Simulation summary

According to RPBE//rev-vdW-DF2, the reaction Si3H8* → SiH3SiHSiH3* + H* on Si-terminated NbSi2(10-12) precovered with 16.9 Nb per nm² (1.53 nm² cell) (remark: the surface itself rearranges; the layer rearranges into a lower form than its reference; the layer is metastable; only an estimate, as no saddle converged; a reactant or product has no intact minimum) has an ETS relative to the gas-phase reactant of -1.47 eV and a transition-state destabilization relative to the clean surface, both energies referenced to the gas (positive = less stable) of -1.51 eV. At the r²SCAN molecular dynamics level, the recoil ejection of Si from the surface of Br-terminated Si(100)-(2×1) (one Br per dimer atom) (out-of-plane outward kick to Si, recoil energy 17.93 eV, surface bonds 4 Si-Si, 3.31 Å below the highest atom, 1.18 nm² cell, T 0 K, one MD run) shows an E⊥(Si) at t = 4.92 fs of 16.38 eV, an E⊥(Si) at t = 10.21 fs of 13.58 eV, an E⊥(Si) at t = 14.98 fs of 12.04 eV, an E⊥(Si) at t = 21.01 fs of 10.37 eV, an E⊥(Si) at t = 27.65 fs of 7.57 eV and an E⊥(Si) at t = 35.64 fs of 4.50 eV. At the transition-state theory on r²SCAN+rVV10 level, a single C adatom on Os(0001) (remark: this method missed its lab check on barriers) shows a rate constant k_hop(25 °C) per path, easiest direction of 0.0061 s⁻¹, a rate constant k_hop(100 °C) per path, easiest direction of 7.2 s⁻¹, a rate constant k_hop(250 °C) per path, easiest direction of 23000 s⁻¹ and a rate constant k_hop(400 °C) per path, easiest direction of 2e+06 s⁻¹. According to r2SCAN meta-GGA, an O vacancy (charge +2) in a-InZnO (In:Zn = 1:3) (remark: not checked against measurements; a learned potential made the glass; with the core hole its sign may differ; some sites include a lasting rearrangement of the glass) has an initial-state O 1s ΔBE scatter (1σ) among 34 sites, each averaged over O within 4 Å of the defect, relative to the same atoms without the defect of 0.10 eV. According to HSE06 ΔSCF on r²SCAN+rVV10 geometries, a surface Zr atom (bonded to 6 O, and to Cl of the adsorbate; 1.3 Å below the adsorbate-free surface's top heavy atom; one of 2 alike) beside intact adsorbed BCl3 on bare m-ZrO₂(1̄11) surface (0.75 nm⁻² coverage) (remark: its lab check passed, but had no case like this; less sure for a transition metal in a compound) has a ΔBE(Zr 3d5/2) vs. the substrate peak of 0.08 eV. According to HSE06 hybrid DFT, C on Si's site near the interface of SiO2 on 4H-SiC(1-100) (0.3 Å into the amorphous SiO2 from interface 1, at a site bonded to 1 C + 3 O) (remark: one site in one model; one charge is only metastable; involves a charge that breaks a bond of the interface's own; this method missed its lab check) has an Et − Ev (0/-1), 4H-SiC of 3.97 eV, a depth of the 0/-1 charge transition level below the conduction band edge of 4H-SiC of -0.83 eV, an ε(0/-1) − E_VBM, a-SiO₂ of 6.12 eV and a (0/-1) charge transition level below the CBM of amorphous SiO₂ of 1.35 eV. At the optB88-vdW//rev-vdW-DF2 level, the reaction chd* → cyclo[CH2CHCHCHCHCH]* + H* on Ru(0001) precovered with 1.9 (MeCp) per nm² (1.59 nm² cell, chd: 1,3-cyclohexadiene) (remark: the same calculation in rev-vdW-DF2 missed its lab check on clean surfaces' barriers; any barrier to entering the layer is left out) shows an ETS relative to the gas-phase reactant of -1.68 eV. According to RPBE//rev-vdW-DF2, the SiHCl₂ adsorbate on a C54-type TiSi₂(111) slab with Si termination and 1.7 preadsorbed C₆H₆ per nm² (1.82 nm² of surface per periodic cell) (remark: the same calculation in rev-vdW-DF2 missed its lab check on clean surfaces) has a ΔE_form with HCl, SiH₄ and H₂ gases as the energy reference of -1.52 eV. According to r²SCAN+rVV10 with HSE06 band edges, Ni at the Al position in ordered Ga₀.₅Al₀.₅Sb [P4̄m2] (chemically ordered alloy, growth conditions giving the lowest formation energy, Δμ(Ni) = -0.86 eV, Δμ(Al) = -0.48 eV with respect to elemental Ni and Al) (remark: the defect may not keep this charge in a larger cell; not checked against measurements) has a defect formation energy at the valence band maximum (q = +1) of 2.35 eV and a defect formation energy at the valence band maximum (q = -3) of 4.98 eV. At the LAK on r²SCAN geometries level, an O atom (bonded to 1 In and 2 Ga; 3.67 Å from the defect) at an O vacancy with one H 2.6 Å away (charge -1; as H on metal; the missing O was bonded to 2 In and 1 Ga; the metals nearest to the vacant site are Ga at 1.6 Å, In at 1.9 Å, In at 2.0 Å, Ga at 3.6 Å and In at 3.7 Å) in a-InGaO (In:Ga = 1:1) (remark: such values missed their lab check; a learned potential made the glass; metals trap two of the electrons, and in HSE06 such forms are almost never as stable as charge +1) shows an oxygen-17 quadrupolar coupling C_Q of 4.92 MHz. According to r²SCAN+rVV10, the reaction N-AlMeCl* + H → N-AlCl* + CH4 (ligand's removal by a hydrogen atom; following N-H* + AlMe2Cl → N-AlMeCl* + CH4; the grafted Al is bonded to one N and one NH2 of the surface) on AlN(10-10), with one NH2 on each top Al and one H on each top N (0.93 nm² cell) has a vacuum-aligned highest occupied eigenvalue of the slab in the final state without any gas-phase product of -3.86 eV, a vacuum-referenced LUMO level of the slab after the step and desorption of any gaseous product of -2.18 eV and an outward dipole moment change Δμ per cell after the reaction step, relative to the surface before it, excluding any gas-phase product of -0.14 e Å. At the rev-vdW-DF2 level, the band of the Si-O stretch of OH bonded to Si (one mode per cell) at the reacting site after the step O-H* + (O)2Hf(NEtMe)2* → (O)3Hf(NEtMe)* + HNEtMe (earlier: Hf(NEtMe)4 binds at O-H and loses NEtMe as HNEtMe, then the grafted group loses NEtMe as HNEtMe to another O-H) on SiO₂ (amorphous, surface OH: 4.1 nm⁻²) (cell covering 1.5 square nanometres) (remark: such values missed their lab check in r2SCAN+rVV10; one small patch, and a learned potential made the glass; the product may have lower forms) shows a harmonic normal-mode frequency of 1008 cm⁻¹. According to r²SCAN+rVV10, the reaction HF(g) → HF(surface, split or whole) on diamond(100)-2×1 with two H per dimer (one per atom) and an adsorbed HF coverage of 2.0 nm⁻² (simulation cell with a 1.01 nm² cross-section parallel to the surface) (remark: this method missed its lab check on metals; a rebuilt layer, which a real surface needn't reach) has a mean reaction energy between zero coverage and this coverage of 0.29 eV and a mean differential reaction energy over the coverage step from 1.0 per nm² to this coverage of -0.40 eV. At the r²SCAN with semicore states level, an O atom (bonded to 3 In and 1 Ga at 1.95 to 2.20 Å) in amorphous In-Ga-Zn oxide (In:Ga:Zn = 10:1:1) (defect-free, quenched sample 6) (remark: such values missed their lab check; a learned potential made the glass) shows an oxygen-17 quadrupolar coupling C_Q of 3.48 MHz. According to HSE06 (partly with r²SCAN force constants) + T-matrix and Boltzmann transport, Ba at the C position in 4H-SiC (4H, C(h) site, charge state +2, 2 unpaired electrons, free-carrier scattering neglected, defect concentration 1×10²⁰ cm⁻³, directionally averaged) (remark: the same calculation in r2SCAN missed its lab check on dopants that give free carriers; the defect's scattering is probably a little low; leaves out scattering by the defect's spin or reorientation; from a small supercell, whose images affect the defect strongly) has a phonon thermal conductivity at 300 K with defect-induced force-constant changes but no mass difference of 207 W/m-K. At the r2SCAN meta-GGA level, an O atom (of a hydroxyl; neighbours Ga at 1.88 Å (which has 4 O), Zn at 2.03 Å (4 O); H at 0.985 Å; 0.99 Å from the defect) at interstitial H (charge -1; as a hydroxyl; nearest metals Zn at 2.2 Å, Zn at 2.4 Å, Ga at 2.4 Å, Zn at 2.7 Å and Zn at 2.8 Å) in amorphous mixed oxide of indium, gallium and zinc in the atomic proportions 1:3:6 (remark: not checked against measurements; a learned potential made the glass; metals trap two of the electrons, and in HSE06 such forms are almost never as stable as charge +1; includes a lasting rearrangement of the glass; without the cell's charged background, about 0.2 eV higher per unit of positive charge; with the core hole its sign may differ) shows an initial-state O 1s core-level binding energy shift relative to the O average in the defect-free film of 1.16 eV and an initial-state oxygen 1s core-electron binding energy minus that of the same atom without the defect of 1.25 eV. According to PBEsol ΔSCF on r²SCAN+rVV10 geometries, a C atom (in C5H7O2; bonded to O and 2 C; one of 2 alike) of reacted acetylacetone (enol) (split into C5H7O2 (on Ga) and H (on N)) on bare GaN(10-10) (coverage 1.01 per nm²) (remark: not checked against measurements; other products may be lower; less sure, as electrons probably drifted into a level that the hole pulls down) has a carbon 1s core-level binding-energy shift relative to C bonded to O and 2 C in gaseous Hacac, C-O 1.25 Å, C-C 1.43 to 1.50 Å of -1.02 eV. According to one-shot HSE06 on r²SCAN+rVV10 orbitals and geometries, an unsupported (001) nanosheet comprising 6 cationic layers of m-HfO₂ (P21/c) (2×1 cell, bare, doped with 1 N for O and 1 F for O per 53 Å² cell, dopants in the outermost cation layer) (remark: not checked against measurements; the k-mesh can miss a band edge) has an ionization energy (IE) on the side nearer the dopant atoms of 7.45 eV, an ionisation energy of the far face of 7.97 eV, an E_vac − E_CBM at the surface near the dopants of 2.51 eV, an electron affinity of the far surface of 3.02 eV and a calculated band-gap energy (counting any surface states) of 4.94 eV. At the r²SCAN+rVV10 level, polar orthorhombic Hf₀.₇₅Zr₀.₂₅O₂ (space group 29) with a cation-site Ge fraction of 3.12% (stress-free, one Hf₂₃Zr₈GeO₆₄ SQS, homogeneous ferroelectric reversal along the tetragonal-mediated path) shows a mean displacement of the anion sublattice relative to the cation sublattice of 0.531 angstrom and a path-averaged effective charge of an anion of -1.94 e. At the HSE06 hybrid DFT level, a Si vacancy close to the SiO₂/strained Si₀.₇₅Ge₀.₂₅(110) interface (in-plane lattice constant of Si) (depth in Si₀.₇₅Ge₀.₂₅ = 0.8 Å relative to interface 2, first-shell neighbours 1×O, 3×Si) (remark: one site in one model; one charge is only metastable; includes a wider rearrangement of the stack; its rebonding leaves an atom further out short of a bond; not converged with the cell's size; this method missed its lab check; includes rebonding) shows a total mass-weighted displacement, +2/0 of 20.1 amu^½ Å. At the RPBE level, a lone Zn adatom at a square-microfaceted A step on Al(111) (remark: the same calculation in r2SCAN+rVV10 missed its lab check on metal adatoms) shows an energy change on adsorbing a free atom at the step's foot (negative if bound) of -0.87 eV. According to r²SCAN on r²SCAN+rVV10 geometries, the reaction Si-N + CH3OH → Si-OCH3 + H-N of one molecule with one Si-N bond in vitreous Si₂N₂O (for one typical Si–N bond of length 1.69 Å, Si bound to 1 O and 3 N, departing N bound to 3 Si, Si–N–Si angles of 90° and 156° to this bond) (remark: barely checked against measurements; a learned potential made the glass; probably about 0.2 eV too low, to judge by coupled cluster on molecules; the attacked bond doesn't fully break) has a reaction barrier measured from the free molecule and the empty glass of 3.72 eV. According to LAK on r²SCAN geometries, an O atom (bonded to 2 In, 1 Ga and 1 Zn at 1.90 to 2.23 Å) in amorphous mixed oxide of indium, gallium and zinc in the atomic proportions 3:2:1 (quenched structure 8, no defects) (remark: such values missed their lab check; a learned potential made the glass) has an oxygen-17 quadrupolar coupling C_Q of 1.78 MHz. At the r²SCAN on HSE06 geometries level, a pair made of Al at the Y position and Hf at the Y position in cubic Y₂O₃ [Ia3̄] (charge 0, spin 1/2, on the Y site with 6 O at a mean 2.28 Å and the Y site with 6 O at a mean 2.28 Å, about C1 symmetry, nucleus: Y with 6 O at 2.24 to 2.38 Å, 3.79 Å from the atom with the most spin) (remark: hardly checked against measurements for such a metal; the orbital term is left out, and may be large; the isotropic part lacks core polarization) shows a ⁸⁹Y Fermi contact coupling a_iso of -14.1 MHz and a ⁸⁹Y dipolar hyperfine coupling constant T (A∥ = A_iso + 2T) of -2.40 MHz.